We ran PBE+U on LiAgFeNi₃O₈ (R3m) (remark: doubtful: it includes the strain energy of another functional's geometry) and found that its excess enthalpy over a mechanical mixture of R3̄m Li₂FeNi₃O₈ and R3̄m Ag₂FeNi₃O₈ is -56.22 meV atom⁻¹.